Computed values

nickel-doped ZrO2, antipolar orthorhombic phase (Pbca), 9.38% of cation sites doped, 4.69% of oxygen sites vacant as compensation, unstressed, disorder represented by a single Zr29Ni3O61 quasirandom cell by r2SCAN+rVV10 -> CN_eff(Ni) 4.6, average bond length lav of Ni 2.031 Å, CN_eff(Zr) 6.6, average bond length lav of Zr 2.138 Å, CN_eff(O) 3.4, average bond length lav of O 2.131 Å
monoclinic (P21/c) Hf0.5Zr0.5O2 with Ni on 6.25% of the cation sites and compensating vacancies on 3.12% of the O sites, stress-free, one quasi-random Hf15Zr15Ni2O62 cell by r2SCAN+rVV10 -> CN_eff(Ni) 5.3, average bond length lav of Ni 2.051 Å, CN_eff(Hf) 6.6, average bond length lav of Hf 2.123 Å, CN_eff(Zr) 6.5, average bond length lav of Zr 2.129 Å
nickel-doped HfO2, antipolar orthorhombic phase (Pbca), 9.38% of cation sites doped, 4.69% of oxygen sites vacant as compensation, unstressed, disorder represented by a single Hf29Ni3O61 quasirandom cell by r2SCAN+rVV10 (remark: an electronic state is unsure) -> CN_eff(Ni) 5.1, average bond length lav of Ni 2.050 Å, CN_eff(Hf) 6.6, average bond length lav of Hf 2.123 Å, CN_eff(O) 3.4, average bond length lav of O 2.118 Å